Computed values

Within GAM, Cs4CrTe4 in I-42m, no. 121 is found to have a net spin moment of 0.22 μB/atom. Within HSEsol, the (101) face of GdFe2B2 in I4/mmm, no. 139 (slab thickness = 6.7 Å) is found to have a net spin moment of 2.20 μB/atom. The (100) face of TbNi2Si2 in I4/mmm, no. 139 (slab thickness = 5.9 Å) was studied in GGA-PBEsol, where its net spin moment equals 1.19 μB/atom. Zr3FeCo2Ga3 in P-62m was studied in DFT-LDA, where its net spin moment equals 0.05 μB/atom. Within r²SCAN, the (110) surface of Fe3CoNi in P4mm (5.2 Å film) is found to have a net spin moment of 2.29 μB/atom. A sheet of NiCO5 in P1, no. 1 (layer count 2) was studied in r²SCAN (remark: doubtful: the run may have ended in a false, metastable or unconverged electronic or spin state), where its net spin moment equals 0.14 μB/atom. The (111) face of L12 VPd3 (slab thickness = 4.4 Å) was studied in GGA-PBEsol, where its net spin moment equals 0.00 μB/atom. TiMnRhCo in F-43m, no. 216 was studied in r²SCAN, where its net spin moment equals 1.24 μB/atom. Within HSE, a (0001) film of Ru2Co5 (~14 Å thick ({111} of the parent cubic lattice)) is found to have a net spin moment of 1.76 μB/atom. Within GGA-PBEsol, a (101) film of EuRu2As2 (thickness ≈ 8 Å, Si substituted for the outermost As) is found to have a net spin moment of 1.37 μB/atom. Sc2ZrCo3 in P4/mmm, no. 123 was studied in r2SCAN+rVV10, where its net spin moment equals 0.23 μB/atom. Within r²SCAN, a (10-10) film of Be3N2 (thickness ≈ 7 Å, Mn substituted for the outermost Be) is found to have a net spin moment of 0.67 μB/atom.